Simulation summary

r2SCAN gives PdZr8P4Se8 (space group R3m) an enthalpy of formation of -1.46 eV per atom. r2SCAN gives Rb3Ac2AuS4 (space group P21/c) an enthalpy of formation of -1.79 eV per atom. r2SCAN+rVV10 gives Tl2CN2 (space group I4/mmm) an enthalpy of formation of 0.24 eV per atom. r2SCAN gives KYHfS4 (space group Pmma) an enthalpy of formation of -1.96 eV per atom. rev-vdW-DF2 gives Sn2SeI2 (space group R-3m) an enthalpy of formation of -0.49 eV per atom. r2SCAN gives B6AsP5 (space group P3m1) an enthalpy of formation of -0.40 eV per atom. r2SCAN gives MoCoSi (space group Ama2) an enthalpy of formation of -0.45 eV per atom. r2SCANh gives NiThS2 (space group P2_1/c) an enthalpy of formation of -1.67 eV per atom. r2SCAN predicts that AcWO4Cl (space group C2/m) has an enthalpy of formation of -2.89 eV per atom. r2SCAN+rVV10 gives NaAl2TaN4 (space group R-3m) an enthalpy of formation of -1.30 eV per atom. r2SCAN predicts that Ta36HgSi17C18 (space group P-6m2) has an enthalpy of formation of -0.55 eV per atom. r2SCAN+D4 gives Al2GeS2 (space group P-3m1) an enthalpy of formation of -0.79 eV per atom. Measurements on NaNO3 (R-3c) find a formation enthalpy of -466.68 kJ/mol (298 K). r2SCAN+rVV10 predicts that NaNO3 (space group P2_1/m) has an enthalpy of formation of -1.02 eV per atom. r2SCAN+U gives K2LiCrF6 (space group Fm-3m) an enthalpy of formation of -3.18 eV per atom. r2SCAN predicts that TlNbTeO6 (space group Ima2) has an enthalpy of formation of -1.80 eV per atom. r2SCAN gives Sr2RhH6 (space group Fm-3m) an enthalpy of formation of -0.65 eV per atom. Experimentally, NiCr2O4 (cubic, Fd-3m) has a formation enthalpy of -1375.7 kJ/mol (298 K). r2SCAN+U gives NiCr2O4 (space group I4_1/amd) an enthalpy of formation of -2.03 eV per atom. r2SCAN+rVV10 predicts that LiZnGa3As4 (space group P-43m) has an enthalpy of formation of -0.46 eV per atom. r2SCAN predicts that Li3Y4AgSe2S6 (space group R-3m) has an enthalpy of formation of -1.93 eV per atom. r2SCAN predicts that K2BaGe4B14N14 (space group P1) has an enthalpy of formation of -1.16 eV per atom. r2SCAN+rVV10 gives Ca3Zn3Te2O12 (space group Ia-3d) an enthalpy of formation of -2.16 eV per atom. r2SCAN gives L21 Fe2TiSn an enthalpy of formation of -0.12 eV per atom. r2SCAN+rVV10 predicts that AgCrP2S6 (space group P2/c) has an enthalpy of formation of -0.50 eV per atom. SCAN predicts that Be2Si2C3 (space group P-4m2) has an enthalpy of formation of -0.22 eV per atom.